At the HSE06 level, ZnAl2SnO6 (R3) (R3 order with 77% unlike pairs) shows an energy relative to the R3 order with 100% unlike pairs of 4.749 meV/atom.